r2SCAN+rVV10 gives orthorhombic Cs2PbBrCl2I (Imm2, #44) (remark: doubtful: it includes the strain energy of another functional's geometry) a mixing enthalpy with respect to I4mm Cs2PbBr3I and I4mm Cs2PbCl3I of 10.95 meV per atom.